Calculated properties

Task: estimate the rev-vdW-DF2 result for HfTiVS4Te2 [Cm].
Answer: magnetic moment 0.21 μB/atom

Q: What does optPBE-vdW give for a neutral Sn-on-Ni antisite (Sn_Ni) in Ni3Sn7 [#229] (40-atom host supercell) (remark: doubtful)?
A: The density of states within about 0.4 eV of the Fermi level is 0.471 states/eV per atom.

Task: estimate the LDA result for the (11-20) surface of Ca3SeC3 [P-6m2] (4.0 Å film).
Answer: electron affinity 2.45 eV

Q: What does PBEsol give for Bi4OS3Te2 [#21]?
A: The volume is 25.1 Å³/atom.